Calculated properties

Task: estimate the r2SCAN result for Al2Cu2Ti (R-3m) (remark: doubtful: it includes the strain energy of another functional's geometry).
Answer: E_mix (ref. TiCu4 and TiAl4, both I4/m) -35.84 meV/atom